First-principles data

Within r²SCAN, S at the Σ9 (111)/(-1-15)[1-10] asymmetric tilt grain boundary in fcc Cu (1.0 at/nm² of solute) (remark: this method missed its lab check; a lower structure may exist) is found to have a segregation energy from its most stable site in bulk Cu (negative if bound) (most stable site) of -0.65 eV.